DFT results

Compound & Space group & System & expt. & Method & Remark & Result \\
\hline
tetragonal Mn2LaSr2O7 & I4mm & - & - & r²SCAN & - & a-axis lattice constant 3.861 angstrom; unit cell dimension c 20.03 angstrom \\
Sr6LiMgPd6 & C2/m & - & - & GGA-PBEsol & - & K0 47 GPa \\
cubic SnPdBa & P213 & Sn_i (q = 0), pure-element reservoirs, 24-atom supercell & - & r2SCAN+SOC & doubtful: it includes the strain energy of another functional's geometry & defect formation enthalpy ΔHf 1.1 eV \\
rock-salt RbBr & Fm-3m & I substituting for Br, 1 in 16 & undoped RbBr (rocksalt, Fm-3m): band gap = 7.4 eV & r²SCAN & - & theoretical maximum gap around the Fermi energy 4.700 eV; theoretical E_LUMO − E_HOMO 4.700 eV \\
trigonal PtSnZr2Se8 & P3m1 & - & - & HSE06+D3(BJ) & - & theoretical E_LUMO − E_HOMO 0.196 eV; theoretical maximum gap around the Fermi energy 0.511 eV \\
orthorhombic Ga7P5As2 & Imm2 & Zn_Ga (site 4 of 4), substituted fraction x = 1/14 & - & r²SCAN & - & theoretical maximum gap around the Fermi energy 1.303 eV; theoretical E_LUMO − E_HOMO 0.000 eV \\
orthorhombic Sn2In3Mg & Cmmm & (010) facet, 14.3 Å thick film & - & HISS & doubtful: it includes the strain energy of another functional's geometry & surface energy per unit area 0.3 J/m2 \\
ZrP2O6F2 & P-3m1 & sheet, 2 layers & - & vdW-DF2 & - & valence band maximum below the vacuum level 8.4 eV \\